{"formula": "amorphous indium-zinc oxide (5:1 In:Zn)", "case": "O atom (neighbours In at 2.05 Å (which has 4 O), In at 2.15 Å (5 O), In at 2.25 Å (5 O), In at 2.38 Å (6 O); 2.63 Å from the defect) at an O vacancy (charge +2; the missing O was bonded to 2 In and 2 Zn; nearest metals Zn at 2.3 Å, In at 2.4 Å, In at 2.4 Å, Zn at 2.7 Å and In at 3.8 Å), convolved with a 1 eV broadening function, energies calibrated on the observed peak of ZnO", "xc": "r²SCAN with half a core hole", "remark": "such values missed their lab check; a learned potential made the glass", "O K-edge onset energy (σ = 0.25 Mb) [eV]": 530.93, "intensity-weighted mean energy of the O K-edge absorption (528–548 eV) [eV]": 538.23, "energy of the 1st of 3 peaks in the oxygen K-edge X-ray absorption spectrum [eV]": 533.2, "O K-edge XAS peak position (peak 2 of 3) [eV]": 537.9, "energy of the 3rd of 3 peaks in the O K-edge XAS spectrum [eV]": 541.5}
{"formula": "hexagonal BN", "case": "magnesium-carbon pair (Mg_{B}–C_{N}), q = 0, C1, experimental lattice constants", "xc": "r²SCAN", "average distance between the defect C atom and 2 neighboring B atoms [angstrom]": 1.468, "net spin magnetic moment [Bohr magnetons]": 0}